Simulation summary

PhEt adsorbed on Mo(111) (PhEt: ethylbenzene) was studied in rev-vdW-DF2, where its shortest adsorbate-to-substrate C–Mo bond distance equals 2.28 Å, its shortest adsorbate-to-substrate H–Mo bond distance equals 2.10 Å, its longest intra-adsorbate C-C bond length equals 1.52 Å and its d(C–H) in the adsorbate equals 1.16 Å.